Task: estimate the r2SCAN+rVV10 result for a surface O atom (bonded to Ga and In, and to Al of the adsorbate; 0.1 Å below the adsorbate-free surface's top heavy atom) beside intact adsorbed AlMe3 on clean a-InGaZnO₄ slab (surface concentration Γ = 0.86 nm⁻²) (remark: one small patch, and a learned potential made the glass; at best metastable, as a reacted form is lower).
Answer: d(O–Ga) 1.81 angstrom, d(O–In) 2.12 angstrom and O(surface)-Al(adsorbate) bond distance 1.80 angstrom